{"formula": "Re2TcRh2", "sg": "R3m, No. 160", "xc": "r²SCAN", "shear elastic modulus [GPa]": 168, "Young's modulus [GPa]": 432}
{"formula": "Ni3Sn-type LaAl3", "sg": "P63/mmc", "xc": "r²SCAN", "shear elastic modulus [GPa]": 41.7, "Young's modulus [GPa]": 103}